Calculated properties

optB86b-vdW run on ordered ZnGe0.5Si0.5N2 (No. 121), uniaxial strain ∥ [001]: -2% finished: volume = 10.8 Å³ per atom
HSE12 run on Ag2CdSiSSe3 (No. 8) finished: calculated band gap = 1.80 eV
OFR2 run on SrPbAlNbO6 (F-43m) (remark: doubtful) finished: hole mass (harmonic mean over directions) = 0.971 m_e
hybrid DFT (HSE06) run on Zn3Cd2In2S8 (F222), -2.4% biaxial strain in the (001) plane finished: calculated smallest direct gap = 2.319 eV, energy relative to the unstrained cell = 6.049 meV/atom, mean in-plane stress, positive in tension = -1.772 GPa